## one Ar atom on free-standing graphene with a divacancy whose 4 rim atoms each carry one H
HSE06-D3(BJ) on r2SCAN+rVV10 geometries results
remark: r2SCAN+rVV10 missed its lab check on the few such cases measured; partly strain, at r2SCAN+rVV10's lattice constant
energy of the penetration transition state with respect to the free gas: 6.54 eV
through-plane migration barrier (physisorbed state → TS): 6.66 eV

## one HCl molecule on free-standing monolayer 1H-MoS2 with a vacancy of one Mo and all its six S neighbours
r2SCAN+rVV10 results
remark: r2SCAN+rVV10 missed its lab check on the few such cases measured; the empty opening is metastable; one such state, which may not be the lowest
dissociative chemisorption energy relative to the free gas molecule: -3.48 eV

## one He atom on free-standing graphene with a divacancy rebuilt as three pentagons and three heptagons
r2SCAN+rVV10 results
remark: r2SCAN+rVV10 missed its lab check on the few such cases measured
energy of the penetration transition state with respect to the free gas: 4.76 eV
Ead at the equilibrium physisorption distance (negative means bound): -0.016 eV
through-plane migration barrier (physisorbed state → TS): 4.77 eV

## one HF molecule on free-standing monolayer h-BN with a 16-atom hole (four rings, fused as in pyrene) whose 10 rim atoms each carry one H, the relaxed defect's two sides differ, and one is called the upper
HSE06-D3(BJ) on r2SCAN+rVV10 geometries results
remark: r2SCAN+rVV10 missed its lab check on the few such cases measured; partly strain, at r2SCAN+rVV10's lattice constant; only a gas that has settled in a well meets a barrier
energy of the penetration transition state with respect to the free gas: -0.13 eV